First-principles data

Calculations on the reaction O-SiHCl2* + H → O-SiHCl* + HCl (ligand's removal by a hydrogen atom; following O-H* + SiHCl3 → O-SiHCl2* + HCl; the grafted Si is bonded to one O of the surface) on α-cristobalite SiO2(101) with 4.9 single silanols per nm² (1.63 nm² cell) with transition-state theory on HSE06-D3(BJ)//r²SCAN+rVV10 with a ωB97M-V cluster correction (remark: not checked against measurements) yield a log_10 r for barrier crossing from the gas phase (r in s⁻¹ per unoccupied site, p = 1 Torr, T = 100 °C) of -7.7, a log_10 r for barrier crossing from the gas phase (r in s⁻¹ per unoccupied site, p = 1 Torr, T = 200 °C) of -4.9, a log_10 r for barrier crossing from the gas phase (r in s⁻¹ per unoccupied site, p = 1 Torr, T = 300 °C) of -3.0 and a log_10 r for barrier crossing from the gas phase (r in s⁻¹ per unoccupied site, p = 1 Torr, T = 400 °C) of -1.8. Calculations on the etch step (*Si)(*SiH)SiCl2 + Cl2(g) → (*SiH)SiCl3 + *SiCl (Cl2 breaking the Si-Si back bond; once the site has reacted with 1 HCl) on hydrogen-terminated silicon (110) with one Si-H bond per top-layer atom (cell area 1.25 nm²) with transition-state theory on RPBE//r²SCAN+rVV10 (remark: r2SCAN+rVV10 missed its lab check on barriers; a lower path may exist) yield a common logarithm of the rate in s⁻¹ per empty site for crossing the barrier from the gas at 1 Torr and 25 °C of -25.4, a common logarithm of the rate in s⁻¹ per empty site for crossing the barrier from the gas at 1 Torr and 250 °C of -13.4 and a common logarithm of the rate in s⁻¹ per empty site for crossing the barrier from the gas at 1 Torr and 600 °C of -6.9.